Computed values

- Mo(110), with half a layer of O in threefold hollows (2×1), surface Mo atom (bonded to 2 O and 10 Mo, and to C of the adsorbate; 1.1 Å below the adsorbate-free surface's top heavy atom) beside intact adsorbed (benzene)(1,3-cyclohexadiene)ruthenium, coverage 0.89 per nm²: r2SCAN on r2SCAN+rVV10 geometries (remark: partly dissociated, with a bond stretched by over 18%; at best metastable, as a reacted form is lower) ground-state QTAIM charge of Mo 0.68 e, Bader charge on Mo in the core-hole state, including the charge of the hole 0.22 e